Computed values

compound, symmetry, system, method, remark, result
adlayer of atomic Si on Si-terminated hexagonal MoSi2(10-11), -, 1.07 nm² cell, rev-vdW-DF2, not checked against measurements; at best metastable in rev-vdW-DF2, "E_form per adsorbate (mean, 16.9 nm⁻², reference states SiH4(g), H2(g)) -0.06 eV"
a free-standing (100) film of 7 cation layers cut from antipolar orthorhombic (Pbca) HfO2, -, "indexed on a 10.0 × 5.2 × 5.0 Å cell, bare", r2SCAN+rVV10, not checked against measurements; the k-mesh can miss a band edge, "electron affinity (E_vac − bulk E_C), higher-E_vac face 3.02 eV; electron affinity χ of the lower-E_vac face, referenced to the bulk conduction band minimum 2.81 eV"
tetragonal (P42/nmc) Hf0.5Zr0.5O2:Be with Be at a cation-site fraction of 3.12% and compensating V_O at an O-site fraction of 1.56%, -, "clamped to the polar phase's (001) plane at 0% biaxial strain, in its own lowest orientation, one quasi-random Zr16Hf15BeO63 cell", r2SCAN+rVV10, "not checked against measurements; the tetragonal cell is distorted, and is tetragonal only on average", direction-averaged optical permittivity 4.82
gas-phase fragmentation reaction [Ni(CO)(N2)]⁺ → [N2]⁺ + Ni(CO), -, -, ωB97M-V//ωB97X-D3(BJ), "not checked against measurements; unsure, as CCSD(T) disagrees; the double hybrid and the other functionals disagree", energy change on dissociation at 0 K 9.95 eV
β-Si3N4, "P6_3/m, #176", "oxygen–hydrogen defect pair (O_i–H_i), net spin 1 μB at charge -2 and 0 μB at charge -3, in a metastable form at charge -2", HSE06 hybrid DFT, one charge is never the lowest (negative U); the pair isn't bound at some charges; such energies were too low in their lab check, "vertical PL energy, conduction band electron captured by the defect at q = -2 1.35 eV; E_opt (vertical), electron photoionization to the conduction band from charge -3 4.36 eV; vertical photoluminescence energy for hole capture at charge -3 1.41 eV; optical ionization energy (vertical) for hole detrapping from charge -2 4.42 eV"
the gas-phase reaction SiMe(OH)3 → Si(OH)3 + Me, -, -, a collision-limit estimate on PBE0-D3(BJ), not checked against measurements, "log10(k∞,max/s⁻¹) at 200 °C -25.0; log10(k∞,max/s⁻¹) at 300 °C -17.5; log10(k∞,max/s⁻¹) at 400 °C -12.2"
"3-atom Ti cluster on hydroxylated α-Al2O3(0001), with 15.3 bridging OH per nm²", -, "lowest form found, including any reaction with the surface", rev-vdW-DF2, "the same calculation in r2SCAN+rVV10 missed its lab check; it reacts with the surface, and a lower structure may well be missing", E_b/n relative to isolated adatoms (positive = attractive) 3.77 eV; energy per metal atom referenced to the bulk phase of the metal 0.15 eV; binding energy per atom relative to free atoms (positive = bound) 5.23 eV
clean Si0.5Ge0.5(100)-p(2×2) with buckled dimers, -, "C atom (in C4H12NSi; bonded to 3 H and N; one of 2 alike) of reacted SiMe2(NMe2)2 (split into C4H12NSi (on Ge and Si) and C2H6N (on Si)), coverage 0.82 per nm²", r2SCAN+rVV10, one random arrangement of the alloy; other products may be lower, d_C-H 1.09 Å; d_C-N 1.49 Å; vertical position with respect to the top non-H surface atom prior to adsorption 0.9 Å
an extra Mo atom in amorphous TiO2, -, "charge +6, Fermi level at mid-gap, mean over cells' lowest sites", r2SCAN meta-GGA, not checked against measurements; a learned potential made the glass, solution energy relative to bulk Mo -5.13 eV; solution energy relative to an isolated Mo atom -10.75 eV
"P21/c ZrO2 with 12.5% of the cations replaced by Yb, charge-balanced by O vacancies at 3.12% site concentration", -, "stress-free, one quasi-random Zr28Yb4O62 cell", HSE06 hybrid DFT, not checked against measurements; 4f levels left out, calculated bandgap energy (counting any defect levels) 4.96 eV
nitrogen at the (10-12)[1-210] symmetric tilt grain boundary in hcp ruthenium, -, one solute atom per 0.69 nm², RPBE, the same calculation in r2SCAN missed its lab check, "lowest segregation energy, referenced to an interstitial site in bulk Ru (negative values favour segregation) -0.97 eV"
the gas-phase dissociative ionization e⁻ + Si(NH2)3 → Si(NH2)2 + NH2⁺ + 2 e⁻, -, -, PBE0-D3(BJ)//ωB97X-D3(BJ), not checked against measurements, thermochemical threshold at 0 K 13.57 eV
oxygen vacancy in amorphous In–Ga–Zn–O (In:Ga:Zn = 4:1:1), -, mean over 5 sites with 4 In around the O site, HSE06 hybrid DFT, "a learned potential made the glass; not checked against measurements; the RPA puts such levels lower in energy; leaves out sites that trap nothing; some of its traps are shallow in r2SCAN, and may ionise in a larger cell", "trap depth below E_C of the (+2/0) level, after any downhill migration hop in each charge state -0.49 eV"
Si on the Ti site at the (011) twin boundary in C54 TiSi2, -, "one antisite atom per 1.13 nm², with a the shortest axis and c the longest", r2SCAN meta-GGA, not checked against measurements; the fracture surfaces are metastable, "change in interfacial cohesion per antisite atom from the Rice-Wang thermodynamic model (negative = embrittling), antisite atom relaxed to its most stable site on either fracture surface -2.67 eV; change in the ideal work of separation per unit area, antisite at its energetically preferred site on either fracture surface -0.38 J/m2; free-surface segregation energy of an antisite atom in TiSi2, segregated to its energetically preferred site on either fracture surface (negative if bound) -3.52 eV"
*MoCl2 → *MoCl + *Cl over Mo(111), -, -, RPBE//rev-vdW-DF2, this method puts whole depositions too far uphill, "reaction energy relative to isolated adsorbed species, without coadsorbate interactions 0.03 eV"
SiO2 in the amorphous state, -, "reaction Si-O + HBr → Si-Br + H-O of one molecule with one Si-O bond, at one 1.6 Å bond picked as typical, with the attacked Si bonded to 4 O, and the leaving O to 2 Si at an angle of 165° to the bond", PBE0-D3(BJ) on r2SCAN+rVV10 geometries, a learned potential made the glass, "calculated Γ-point band gap of the cell before the molecule is introduced 8.24 eV; calculated band gap E_g of the simulation cell (Γ point, pre-reactive complex) 7.09 eV"
an isolated pair of neutral Y and Mo atoms, -, "lowest electronic state found, relative to the separate atoms", scalar-relativistic CCSD(T), not checked against measurements, interaction energy ΔE_int at 1.1 Å 120.9 eV; interaction energy ΔE_int at 1.2 Å 75.76 eV; interaction energy ΔE_int at 1.3 Å 46.82 eV; interaction energy ΔE_int at 1.4 Å 28.32 eV; interaction energy ΔE_int at 1.5 Å 16.49 eV; interaction energy ΔE_int at 1.6 Å 9.041 eV
gaseous MoCl4(NCMe)2, -, name: bis(acetonitrile)tetrachloromolybdenum, ωB97X-D3(BJ), -, central atom–ligand distance d(Mo–Cl) 2.323 Å; central atom–ligand distance d(Mo–N) 2.124 Å; smallest chlorine–molybdenum–chlorine angle 90 deg; largest chlorine–molybdenum–chlorine bond angle 180 deg; θ(Cl–Mo–N) 90 deg; N–Mo–N angle 180 deg
"hydroxylated monoclinic ZrO2(-111), with 4.5 bridging OH per nm²", -, "reaction Ru(tmm)(CO)3 → Ru(tmm)(CO)2* + CO (Ru(tmm)(CO)3 = tricarbonyl(trimethylenemethane)ruthenium) at a full inhibitor layer of butanal (bound by butanal + H* → C4H9O*; 3.0 per nm²), less one molecule per cell,, 1.33 nm² cell", r2SCAN+rVV10, not checked against measurements, "transition-state energy relative to the separated reactants 0.88 eV; E_a from the adsorbed state 1.86 eV; inhibitor-induced shift in transition-state energy (inhibited minus uninhibited surface, each at its best site) 0.18 eV; reaction energy before product desorption, relative to the separated reactants 0.68 eV; energy of the separated products relative to the separated reactants 0.72 eV"
CH2CHC(O)CHCCHC/Rh(111), -, -, rev-vdW-DF2, -, "Bader charge on the adsorbate (net) -0.89 e; work-function difference between the surface with and without the adsorbate, one adsorbate per 1.01 nm² -0.73 eV; harmonic ν_max of the adsorbate 3111 cm-1"
low-density non-crystalline InGaZnO4 (mass density 5.53 g/cm³), -, "H atom (neighbours Ga at 1.65 Å (which has 3 O), In at 2.07 Å (5 O); nearest O at 2.77 and 2.79 Å) at an O vacancy holding one H (charge +1; as H on metal; the missing O was bonded to 3 In and 1 Ga; nearest metals Ga at 1.9 Å, In at 2.2 Å, In at 2.4 Å, In at 2.6 Å and Zn at 3.3 Å)", LAK on r2SCAN geometries, "such values missed their lab check, which had only other elements; a learned potential made the glass; includes a lasting rearrangement of the glass", ²H quadrupole coupling constant C_Q 0.065 MHz; electric-field-gradient (EFG) asymmetry η 0.29
Hf0.5Zr0.5O2 (polar orthorhombic Pca2₁) doped with Y on 12.5% of the cation sublattice and charge-balanced by vacancies on 3.12% of O sites, -, "(111) film at +2% biaxial strain, one quasi-random Hf14Zr14Y4O62 cell, single domain, axis 1 the long one and 3 along the polarization as counted from fluorite", DFT (PBEsol), not checked against measurements; the polar phase is strongly distorted, elastic stiffness coefficient c11 (Voigt notation) 278 GPa; elastic stiffness coefficient c22 (Voigt notation) 356 GPa; elastic stiffness coefficient c33 (Voigt notation) 360 GPa; elastic stiffness coefficient c23 (Voigt notation) 118 GPa; elastic stiffness coefficient c13 (Voigt notation) 87 GPa; elastic stiffness coefficient c12 (Voigt notation) 109 GPa
gas-phase ion-pair formation e⁻ + OsMe → Os⁺ + CH3⁻ + e⁻, -, -, PBE0-D3(BJ)//ωB97X-D3(BJ), not checked against measurements, thermochemical threshold at 0 K 10.87 eV
intermediate of the gas-phase oxidative addition Ru(cymene) + H2 → RuH2(cymene), -, "triplet, with both the old and the new bonds; cymene: p-cymene", ωB97X-D3(BJ), -, internuclear distance R(H-H) of the bond that undergoes scission 0.89 Å; H–H Mayer bond order (breaking bond) 0.60; Ru–H bond length (shorter bond formed by the reaction) 1.74 Å; Mayer BO of the shorter Ru-H bond created by the reaction 0.38; Ru–H bond length (longer bond formed by the reaction) 1.75 Å; Mayer bond order of the longer Ru-H bond formed in the reaction 0.42
clean RuAl(110) surface, -, "Cl atom (bonded to Si) of intact adsorbed SiMeCl3, coverage 1.00 per nm²", PBEsol ΔSCF on r2SCAN+rVV10 geometries, "its lab check passed, but had no case like this; at best metastable, as a reacted form is lower; the hole is probably overscreened in this small cell; a charge-transfer final state, so the main line may lie higher", Fermi-referenced Cl 2p3/2 XPS binding energy calibrated to a single measured peak 200.61 eV
aqueous complexation of [Zn(H2O)6]²⁺ by C3H10N2 yielding [Zn(C3H10N2)(H2O)4]²⁺ + 2 H2O, -, "ligand, in any protonation state: 1,3-diaminopropane", ωB97M-V/SMD//B3LYP-D4 with no outer waters, this method missed its lab check; the method's mean absolute error on like measurements is 8.1 log units, lg K for complex formation at 25 °C 11.0; standard reaction free energy ΔG° at 25 °C -62.7 kJ mol⁻¹
"P21/c ZrO2 with 6.25% of the cations replaced by Ga, charge-balanced by O vacancies at 1.56% site concentration", -, "clamped to the polar phase's (111) plane at +2% biaxial strain, in its own lowest orientation, one quasi-random Zr30Ga2O63 cell", r2SCAN+rVV10, -, density 5.973 g cm⁻³; effective frequency of the polar phonons 246 cm-1
gas-phase dissociative ionization e⁻ + WO2(NEtMe)2 → WO2(NEtMe) + NEtMe⁺ (rearranged) + 2 e⁻, -, -, r2SCAN-D4//ωB97X-D3(BJ), not checked against measurements, thermochemical threshold at 0 K 9.07 eV
the gas-phase dissociative electron attachment e⁻ + GeF3Br → GeF3⁻ + Br, -, -, r2SCAN-D4//ωB97X-D3(BJ), not checked against measurements, thermochemical threshold at 0 K -0.24 eV
the gas-phase reaction Ti(nPr)(OMe)3 → Ti(OMe)3 + nPr, -, -, PBE0-D3(BJ), -, Ti-C bond distance to the departing ligand in the reactant complex 2.081 Å; total Wiberg-Mayer bond order to the leaving ligand 0.85; k_rel (relaxed force constant) of the bond undergoing dissociation 191 N/m; net Bader charge on the leaving group in the reactant -0.44 e; ΔE_elec for dissociation into unrelaxed fragments 280 kJ mol⁻¹
the reaction Ti(CH3)F3* + H* → TiF3* + CH4* on Al-terminated Al3Ti(110), -, -, harmonic transition-state theory on optB88-vdW//rev-vdW-DF2, the same calculation in rev-vdW-DF2 missed its lab check on barriers, log10 of the forward reaction rate per site in s⁻¹ at unit coverages and 200 °C 4.0; log10 of the forward reaction rate per site in s⁻¹ at unit coverages and 300 °C 5.7; log10 of the forward reaction rate per site in s⁻¹ at unit coverages and 400 °C 6.9; log10 of the reverse reaction rate per site in s⁻¹ at unit coverages and 300 °C 4.3
c-Si, -, "carbon–germanium defect pair (C_i–Ge_Si), charge +1, spin 1/2, about Cs symmetry, nucleus: Si with 1 C at 1.85 Å and 3 Si at 2.34 to 2.45 Å, 1.85 Å from the atom with the most spin", HSE06 hybrid DFT, "sensitive to the k-mesh; rough, as it's sensitive to the k-mesh; the isotropic part lacks core polarization", ²⁹Si A-tensor principal component of least magnitude 31.1 MHz; median-magnitude eigenvalue of A(²⁹Si) 31.1 MHz; largest-magnitude principal value of the ²⁹Si hyperfine tensor 32.6 MHz